With HSE, we obtain for BaAu(100) surface in Pnma, orthorhombic (12.4-Å-thick slab) a work function of 2.04 eV.
With r2SCAN+SOC, we obtain for Ag_Pd in Rh₂Pd in P-3m1, trigonal (1 of 9 replaced) a density of states within about 0.4 eV of the Fermi level of 1.502 states/eV per atom.
Calculations on TiNb₈ in C2/m, monoclinic with GFN1-xTB (tight binding) yield a volume of 18.4 Å³/atom.
Calculations on a Lu substitutional on Sb in alpha-antimony telluride (1 of 14 replaced) with PBEsol+D3(BJ) yield a calculated widest gap near the Fermi level of 0.427 eV and a calculated gap between filled and empty levels of 0.427 eV. In the lab, undoped Sb2Te3 (rhombohedral, R-3m) shows a band gap of 0.3 eV.
Calculations on the (100) surface of La2GeS5 in Pbam (3.9 Å film) with HSE12 yield a calculated band gap of 1.75 eV.
Calculations on Sr_Ba in BaCa₂Au₂ in Cmc2₁, orthorhombic (1 of 6 replaced) with HSE yield a substitution energy of 0.01 eV.
Calculations on neutral Ti_Ta in Ti₆TaAlC₄ in P-6m2, hexagonal (48-atom supercell, elemental reference states) with vdW-DF-C09 (remark: doubtful: it includes the strain energy of another functional's geometry) yield a formation energy of -0.10 eV.
With GGA-PBEsol, we obtain for W_Cr in CrAl₃ in I4/mmm, tetragonal (1 of 8 replaced) a substitution energy of 0.04 eV.
With LDA, we obtain for neutral Scᵢ in Y₃ScO in Pm-3m, cubic (cell size N_atoms = 35) a density of states within about 0.4 eV of the Fermi level of 1.111 states/eV per atom.
Calculations on Au₈InSn₂(001) surface in C2/m, monoclinic (12.9-Å-thick slab) with vdW-DF (remark: doubtful: it includes the strain energy of another functional's geometry) yield a surface energy of 0.52 J/m2.
With GGA-PBEsol, we obtain for TaW4Ir5 in P4/mmm an elastic constant C33 of 604.0 GPa, an elastic constant C44 of 229.8 GPa, a Poisson's ratio (Hill average) of 0.265, a longitudinal speed of sound in a polycrystal of 5.396 km/s, a transverse speed of sound in a polycrystal of 3.053 km/s and an elastic Debye temperature of 410.9 K.
Calculations on YCu₄P₂(001) surface in P4₂/mnm, tetragonal (9.4-Å-thick slab) with r²SCAN yield a surface energy of 1.34 J/m2.